{"formula": "Ge", "case": "N at an interstitial site (N_i)", "xc": "DD-RSH-CAM + a hydrogenic model with r2SCAN's band mass", "remark": "an unsure finite-size correction; a lower state may be missing; spin-orbit coupling matters here, and is left out; this method missed its lab check", "acceptor ionization energy (0/−) [eV]": 0.01, "Ec − ε(0/−) [eV]": 0.70}
{"formula": "rutile GeO2", "sg": "P42/mnm", "case": "Co on Ge's site, in its lowest form at each charge", "xc": "DD-r2SCAN", "remark": "not checked against measurements", "acceptor ionization energy (0/−) [eV]": 1.48, "pressure coefficient of ε(0/-1) − EV [meV/GPa]": 16, "pressure coefficient of the (0/-1) transition level relative to the conduction band, as depth below the CBM [meV/GPa]": 36}
{"formula": "monoclinic YAl3N4", "sg": "Cm", "case": "S incorporated on the N sublattice (S_N), ordered alloy, Wyckoff position 2a, coordinated by 4 Al at an average distance of 2.02 Å", "xc": "DD-RSH-CAM + a hydrogenic model with r2SCAN's band mass", "remark": "this method missed its lab check", "ε(+/0) − Ev [eV]": 4.23, "donor ionization energy (+/0) [eV]": 0.04}
{"formula": "substitutional defect Fe_Hf in an unsupported 1T-HfS2 sheet one monolayer thick", "xc": "r2SCAN+rVV10", "remark": "such values missed their lab check", "ε(+/0) − Ev [eV]": 0.00, "donor ionization energy (+/0) [eV]": 1.62, "ε(+1/0) vs. vacuum [eV]": -6.70, "acceptor ionization energy (0/−) [eV]": 0.53, "Ec − ε(0/−) [eV]": 1.10, "ε(0/-1) vs. vacuum [eV]": -6.18}
{"formula": "Ti substitution at W paired with a neighbouring H adatom, free-standing 2D 2H-WSe2", "xc": "dielectric-dependent range-separated hybrid r2SCAN", "remark": "the same atoms are lower as another defect; such values missed their lab check", "acceptor ionization energy (0/−) [eV]": 0.96, "Ec − ε(0/−) [eV]": 1.61, "ε(0/-1) vs. vacuum [eV]": -4.80}
{"formula": "4H-SiC", "sg": "P63mc", "case": "O on C's site next to a vacancy of Si, in its lowest form at each charge", "xc": "HSE06", "remark": "not checked against measurements", "ε(+/0) − Ev [eV]": 1.02, "pressure coefficient of ε(+1/0) − EV [meV/GPa]": -9, "pressure coefficient of the (+1/0) transition level relative to the conduction band, as depth below the CBM [meV/GPa]": 11}
{"formula": "zinc-blende GaAs", "sg": "F-43m", "case": "Rh on Ga's site", "xc": "HSE06", "remark": "spin-orbit coupling matters here, and is left out; less sure for a partly filled d or f shell", "ε(+/0) − Ev [eV]": 0.37, "donor ionization energy (+/0) [eV]": 0.99, "acceptor ionization energy (0/−) [eV]": 0.85, "Ec − ε(0/−) [eV]": 0.51}
{"formula": "MgO", "case": "B–B complex (B_Mg–B_Mg), global-minimum configuration found for each charge state", "xc": "r²SCAN", "remark": "not checked against measurements", "acceptor ionization energy (0/−) [eV]": 5.37, "pressure coefficient of ε(0/-1) − EV [meV/GPa]": 48, "pressure coefficient of the (0/-1) transition level relative to the conduction band, as depth below the CBM [meV/GPa]": 13}
{"formula": "an adatom of Cl on free-standing monolayer 2H-WS2", "xc": "HSE06", "remark": "such values missed their lab check", "ε(+/0) − Ev [eV]": 0.22, "donor ionization energy (+/0) [eV]": 2.14, "ε(+1/0) vs. vacuum [eV]": -5.89, "acceptor ionization energy (0/−) [eV]": 1.35, "Ec − ε(0/−) [eV]": 1.01, "ε(0/-1) vs. vacuum [eV]": -4.77}
{"formula": "O on P's site in free-standing monolayer phosphorene", "xc": "HSE06", "remark": "a charge is only barely stable; such values missed their lab check", "ε(+/0) − Ev [eV]": 0.02, "donor ionization energy (+/0) [eV]": 1.58, "ε(+1/0) vs. vacuum [eV]": -5.44}
{"formula": "Cr on Zr's site in free-standing monolayer 1T-ZrS2", "xc": "dielectric-dependent range-separated hybrid r2SCAN", "remark": "depends on the cell's size; one charge is never the lowest in HSE06 (negative U); such values missed their lab check", "ε(+/0) − Ev [eV]": 0.89, "donor ionization energy (+/0) [eV]": 1.97, "ε(+1/0) vs. vacuum [eV]": -6.62}
{"formula": "C-type Dy2O3", "case": "Mg incorporated on the Dy sublattice (Mg_Dy), lattice site of multiplicity 8 and Wyckoff letter a, bonded to 6 O, bond lengths averaging 2.28 Å", "xc": "HSE06", "remark": "the host's gap may be too narrow; not checked against measurements; 4f levels left out", "ε(+/−) − Ev [eV]": 0.91, "Ec − ε(+/−) [eV]": 4.56}